Q: What does rev-vdW-DF2 give for a single Ru adatom on a MoTe₂ monolayer (unreacted with the surface) (remark: the same calculation in r2SCAN+rVV10 missed its lab check; an atom lies within the surface)?
A: The energy required to remove the adatom from the surface to vacuum as a free atom is 4.55 eV.